{"compound": "Hf₄CB", "space_group": "I4₁md, no. 109", "system": "on the lattice of Hf4CN", "method": "optB86b-vdW", "density of states N(E) averaged over approximately EF ± 0.4 eV [states/eV per atom]": 0.744}
{"compound": "Cu₇Ag₂", "space_group": "P-31m, no. 162", "system": "+4.5% shear strain between [0001] and [1-100]", "method": "r2SCAN-L", "density of states N(E) averaged over approximately EF ± 0.2 eV [states/eV per atom]": 0.266}
{"compound": "tetragonal ZnV₂O₄", "system": "at 4 GPa", "method": "BEEF-vdW", "calculated electronic band gap [eV]": 0.0}
{"compound": "B4N2PAs", "space_group": "Cm", "method": "MACE-MPA-0 (machine-learned potential)", "V/N [Å^3/atom]": 9}
{"compound": "Cs₂NaCoC₆N₆", "space_group": "Fm-3m, no. 225", "system": "+3.6% biaxial strain in the (001) plane", "method": "GLLB-SC", "calculated min. direct gap [eV]": 6.463}
{"compound": "Fe6CN2", "space_group": "P-31m", "system": "at 5 GPa", "method": "PBEsol+DMFT", "maximum long-time d-shell magnetic moment in the paramagnetic phase [μ_B]": 0.909, "instantaneous d-shell moment (maximum over sites) [μ_B]": 1.994, "ratio of the quasiparticle effective mass to the band mass": 2.316}
{"compound": "Pb₃SiO₅", "space_group": "I4/mcm, no. 140", "system": "on the lattice of Ba3SiO5", "method": "RS-DDH", "calculated min. direct gap [eV]": 2.920}
{"compound": "LaAuPb", "space_group": "P6₃mc, no. 186", "method": "PBEsol", "V/N [Å^3/atom]": 26}
{"compound": "SiC₂N₄", "space_group": "Pn-3m, no. 224", "method": "G0W0+BSE", "exciton binding energy (lowest direct state) [eV]": 2.061}
{"compound": "Sn₄H₈N₂S₂", "space_group": "C2/c, no. 15", "method": "HSE06", "calculated electronic band gap [eV]": 2.5}
{"compound": "Ca₅CrNi₂O₈", "space_group": "P4/mmm, no. 123", "method": "SevenNet-0 (machine-learned potential)", "V/N [Å^3/atom]": 13}
{"compound": "TiPd2O6", "space_group": "P-31m", "system": "on the lattice of ZrPd2O6", "method": "MACE-MPA-0+D3(BJ) (machine-learned potential)", "elastic stiffness c44 [GPa]": 75.99, "Poisson's ratio νH in the Hill approximation": 0.268, "longitudinal wave speed cL in a polycrystal [km/s]": 6.418, "vt (polycrystal) [km/s]": 3.613, "Debye temperature from elastic wave velocities [K]": 528.2}